Compound & Symmetry & Functional & Mean net atomic charge of Rb from Bader analysis [e] & Mean net atomic charge of K from Bader analysis [e] & Mean net atomic charge of Ac from Bader analysis [e] & Mean net atomic charge of Cl from Bader analysis [e] \\
\hline
AcKRb2Cl6 & P2_1/c, No. 14 & r2SCAN+rVV10 & 0.87 & 0.86 & 2.25 & -0.81 \\